At the MACE-MPA-0 (machine-learned potential) level, Pd₃CoTi₈ [P4/mmm, #123] (+1% isotropic strain within the (110) plane) shows an energy relative to the unstrained cell of 1.719 meV/atom and a mean in-plane stress, positive in tension of 1.718 GPa.